The band of the Si-O stretch of OH bonded to Si (mixed with the motion of the slab's own bonds; 3 modes per cell) at the reacting site before the step Hf-O-H* + ZnEt2 → Hf-O-ZnEt* + C2H6 (earlier: HfCl4 binds at O-H and loses Cl as HCl, then H2O replaces the grafted group's Cl with OH, releasing HCl (three times)) on hydroxylated (101) face of α-cristobalite SiO<sub>2</sub> with 4.9 OH nm⁻² present as single silanols (1.6 nm² cell) was studied in rev-vdW-DF2 (remark: not checked against measurements), where its integrated IR absorption intensity per cell, polarised along the surface normal equals 130 km/mol.
Within r2SCAN+rVV10, the band of the symmetric Si-C stretch of CH3 bonded to Si and W (one mode per cell) at the reacting site after the step SiMe3(NMe2) → SiMe3* + NMe2* on W(110) (clean) (1.1 nm² cell) (remark: not checked against measurements; the product may have lower forms) is found to have an integrated IR absorption intensity per cell, polarised along the surface normal of 2.9 km/mol.
Within GGA-PBEsol, the band of the Mo-O stretch of O bonded to Mo (one mode per cell) at the reacting site after the step O-H* + MoF6 → O-MoF5* + HF on hydroxylated m-HfO<sub>2</sub>(-111) (2.3 terminal OH and 2.3 μ-OH per nm²) (1.3 nm² cell) (remark: not checked against measurements; other bonds also changed, which the equation doesn't show; the product may have lower forms) is found to have an integrated IR absorption intensity per cell, polarised along the surface normal of 7.5 km/mol.
Within r2SCAN+rVV10, the band of the bend of OH bonded to Ga and In (the lower in wavenumber of 2 such; one mode per cell) at the reacting site after the step O-H* + HfCl4 → O-HfCl3* + HCl on amorphous InGaZnO<sub>4</sub> with 6.9 OH/nm² (1.2 nm² cell) (remark: not checked against measurements; one small patch, and a learned potential made the glass; the product may have lower forms) is found to have an integrated IR absorption intensity per cell, polarised along the surface normal of 18 km/mol.
Within GGA-PBEsol, the band of the antisymmetric C-H stretch of CH3 bonded to N (mixed with the antisymmetric C-H stretch of CH3 bonded to C; the higher in wavenumber of 2 such; 2 modes per cell) at the reacting site after the step Si-H* + Mo(NtBu)2(NMe2)2 → Si-Mo(NtBu)2(NMe2)* + HNMe2 on H–Si(100)(2×1) with one Si–H bond per dimer atom (1.2 nm² cell) (remark: not checked against measurements; the product may have lower forms; rough, from few k-points) is found to have an absolute IR intensity A per cell (E ∥ surface, both directions summed) of 11 km/mol.
Within r2SCAN+rVV10, the band of the Al-O stretch of O bonded to two Al and Hf (mixed with the Al-O stretch of O bonded to three Al and Hf; one mode per cell) at the reacting site before the step HfCl3* → HfCl2* + Cl* (earlier: HfCl4 dissociates at its bond to Cl) on clean alpha-Al<sub>2</sub>O<sub>3</sub> (0001) (1.4 nm² cell) (remark: not checked against measurements; other bonds also changed, which the equation doesn't show; less sure, as it couples to atoms that were held) is found to have an integrated IR absorption intensity per cell, polarised along the surface normal of 60 km/mol.
Within GGA-PBEsol, the band of the antisymmetric C-H stretch of CH2 bonded to C and Ir (one mode per cell) at the reacting site after the step Ru(EtCp)2 → C14H17Ru* + H* (Ru(EtCp)2 dissociates at a C-H bond of an ethyl's CH3) on Ir(111), with a quarter layer of O in fcc hollows (2×2) (1.0 nm² cell) (remark: not checked against measurements; the product may have lower forms) is found to have an integrated IR absorption intensity per cell, polarised along the surface normal of 0.9 km/mol.
Within rev-vdW-DF2, the band of the symmetric C-H stretch of CH3 bonded to Si (3 modes per cell) at the reacting site after the step SiMe3(NMe2) → SiMe3* + NMe2* on Ru(0001) with 0.25 ML of O in hcp hollows, (2×2) (1.0 nm² cell) (remark: not checked against measurements; the product may have lower forms) is found to have an integrated IR absorption intensity per cell, polarised along the surface normal of 5.3 km/mol.
The band of the symmetric Mo-O stretch of O bonded to Mo and Rh (one mode per cell) at the reacting site before the step MoO2Cl* → MoO2* + Cl* (earlier: MoO2Cl2 dissociates at its bond to Cl) on Rh(111) (clean) (1.0 nm² cell) was studied in r2SCAN+rVV10 (remark: not checked against measurements), where its integrated IR absorption intensity per cell, polarised along the surface normal equals 1.5 km/mol.
Within rev-vdW-DF2, the band of the N-H stretch of hydrogen-bonded NH2 bonded to Hf and Si (the higher in wavenumber of 2 such; one mode per cell) at the reacting site before the step N-HfCl2(NH2)* + NH3 → N-HfCl(NH2)2* + HCl (earlier: HfCl4 binds at N-H and loses Cl as HCl, then NH3 replaces the grafted group's Cl with NH2, releasing HCl) on β-Si<sub>3</sub>N<sub>4</sub>(0001) with NH<sub>2</sub> and NH coverages of 6.0 and 6.0 nm⁻² (1.5 nm² cell) (remark: not checked against measurements) is found to have an integrated IR absorption intensity per cell, polarised along the surface normal of 33 km/mol.